Computed values

formula & space group & case & theory & remark & result & measured \\
\hline
monoclinic In$_2$GaAlS$_6$ & Cm, monoclinic & - & DFT-PBEsol & doubtful & hole effective mass (harmonic mean over directions) 0.685 m0 & - \\
tetragonal LiCuCl$_2$ & P4/mmm, tetragonal & - & optB88-vdW & - & hole effective mass (harmonic mean over directions) 1.803 m0 & - \\
monoclinic In$_2$GaB$_3$N$_6$ & Cm, monoclinic & - & DFT-PBEsol & - & hole effective mass (harmonic mean over directions) 0.598 m0 & - \\
SiGe & Imm2 & - & PW91 & - & hole effective mass (harmonic mean over directions) 0.147 m0 & - \\
trigonal La$_2$O$_2$Se (lanthanum oxyselenide) & P-3m1, trigonal & +1% uniaxial strain parallel to [0001] & TPSS & - & hole effective mass (harmonic mean over directions) 0.927 m0 & - \\
tetragonal TlYTe$_2$ & I4/mcm, tetragonal & - & DFT (r2SCAN) & doubtful & hole effective mass (harmonic mean over directions) 0.445 m0 & - \\
ferroelectric lithium tantalate & R3c, rhombohedral & +2.4% biaxial strain parallel to (0001), zero out-of-plane strain & DFT-PBE & doubtful & hole effective mass (harmonic mean over directions) 2.317 m0 & - \\
Li3TaO4 & Pmn21 & - & DFT-PBE & doubtful & hole effective mass (harmonic mean over directions) 3.613 m0 & - \\
BaZrO2I2 & P4mm & - & PBE+D3(BJ) & - & hole effective mass (harmonic mean over directions) 0.714 m0 & - \\
bixbyite indium oxide & - & - & DFT (r2SCAN) & doubtful: two programs disagree under PBEsol & hole effective mass (harmonic mean over directions) 7.218 m0 & - \\
Sr2GaSbO6 & Fm-3m & +2% biaxial strain in the (110) plane, other dimensions held & rSCAN & doubtful & hole effective mass (harmonic mean over directions) 1.021 m0 & - \\
CTi3O8 & R3m & - & DFT (r2SCAN) & - & hole effective mass (harmonic mean over directions) 1.780 m0 & - \\
In2Sn2O7 & Fd-3m & at 6 GPa & DFT (r2SCAN) & - & hole effective mass (harmonic mean over directions) 0.885 m0 & - \\
zinc-blende CdTe & F-43m & at 4 GPa & DFT-PBEsol & - & hole effective mass (harmonic mean over directions) 0.157 m0 & CdTe (zincblende, F-43m) at ambient pressure: hole mass = 0.66 m_e \\
LaTaO4 & P2/c & +1% uniaxial strain along [001] & DFT (r2SCAN) & - & hole effective mass (harmonic mean over directions) 1.920 m0; strain energy 0.787 meV/atom; tension-positive uniaxial stress 1.853 GPa & - \\
trigonal Cu$_2$InAlS$_4$ & P-3m1, trigonal & - & DFT-PBE & - & hole effective mass (harmonic mean over directions) 0.786 m0; Hill shear modulus 18.35 GPa; isotropic Young's modulus in the Voigt–Reuss–Hill (VRH) scheme 50.36 GPa; C$_{11}$ 83.80 GPa; C$_{12}$ 34.30 GPa & - \\
SrAl2SnO6 & R32 & - & DFT-PBE & doubtful & hole effective mass (harmonic mean over directions) 2.264 m0 & - \\
trigonal TiSiC$_2$ & P3m1, trigonal & under 12 GPa & GLLB-SC & - & hole effective mass (harmonic mean over directions) 0.800 m0 & - \\
tetragonal GeSi$_4$C$_5$ & I-4, tetragonal & -3% uniaxial strain parallel to [110] & DFT-PBEsol & - & hole effective mass (harmonic mean over directions) 0.482 m0; strain energy 11.99 meV/atom; tension-positive uniaxial stress -11.37 GPa & - \\
tetragonal Pb$_2$HfTiO$_6$ & I4mm, tetragonal & under 7.5 GPa & WC & - & hole effective mass (harmonic mean over directions) 0.466 m0 & - \\
orthorhombic Ca$_2$TiSnO$_6$ & Pmm2, orthorhombic & - & DFT-PBE & doubtful & hole effective mass (harmonic mean over directions) 1.661 m0 & - \\
orthorhombic HfTi$_3$O$_8$ & Cmmm, orthorhombic & under biaxial strain of -1.5% in the (100) plane & DFT-PBEsol & - & hole effective mass (harmonic mean over directions) 2.648 m0; strain energy 9.696 meV/atom; ⟨σ$_∥$⟩ (tension positive) -9.319 GPa & - \\
monoclinic CaTlGaN$_2$ & Cm, monoclinic & - & DFT-PBEsol & - & hole effective mass (harmonic mean over directions) 0.428 m0 & - \\
monoclinic GaAl$_3$As$_3$Sb & Cm, monoclinic & shear strain of +4.5% between the [001] and [010] directions & DFT (LDA) & - & hole effective mass (harmonic mean over directions) 0.174 m0; strain energy 6.285 meV/atom; shearing stress 1.878 GPa & - \\